First-principles data

- amorphous InGaZnO4 (cooled at 270 K/ps), In atom (bonded to 5 O and 1 H; to 6 O without the defect; 1.92 Å from the defect) at an O vacancy holding one H (charge +1; as H on metal; the missing O was bonded to 1 In, 1 Ga and 2 Zn; nearest metals Zn at 1.6 Å, In at 2.2 Å, Zn at 2.6 Å, Ga at 3.1 Å and In at 3.4 Å): DFT-r2SCAN (remark: not checked against measurements; a learned potential made the glass; includes a lasting rearrangement of the glass; without the cell's charged background, about 0.2 eV higher per unit of positive charge; with the core hole its sign may differ) In 1s XPS binding energy shift (initial-state approximation) referenced to the mean of all In sites in the defect-free film 0.15 eV, ΔE_B(In 1s, initial state) with respect to the same site in the defect-free cell 0.28 eV